Simulation summary

## rhombohedral K$_2$MnGeF$_6$ in R$\bar{3}$, -2% equibiaxial strain in (0001)
WC results
theoretical E$_g$: 2.18 eV

## A15 V$_3$Au in Pm$\bar{3}$n, uniaxially strained by +0.5% along [001]
HSE06 hybrid DFT results
theoretical E$_g$: 0.00 eV
experimental value: unstrained V3Au (A15, Pm-3n): band gap 0 eV (a metal, no gap)

## monoclinic Ru-Cu-Ir-Co compound Ru$_6$Cu$_2$IrCo$_6$ in Cm, uniaxially strained by -0.8% along [001]
HSE06 hybrid DFT results
remark: not the ground state
theoretical E$_g$: 0.00 eV

## SrZnGeSe4 in Ama2
DD-RSH-CAM results
theoretical E$_g$: 2.84 eV

## tetragonal Na$_4$SeO$_5$ in I4, in the unit cell of Na$_4$TeO$_5$
HSE06 hybrid DFT results
theoretical E$_g$: 3.32 eV

## monoclinic GeSn$_2$S$_4$Se$_2$ in C2/m, in the unit cell of HfSn$_2$S$_4$Se$_2$
rev-vdW-DF2 results
theoretical E$_g$: 0.46 eV

## tetragonal Ru-In compound RuIn$_3$ in P4$_2$/mnm, +1% equibiaxial strain in (110)
HSE06 hybrid DFT results
theoretical E$_g$: 0.56 eV

## monoclinic ordered Sn$_{0.5}$Ge$_{0.5}$ in C2/m
vdW-DF2 results
theoretical E$_g$: 0.00 eV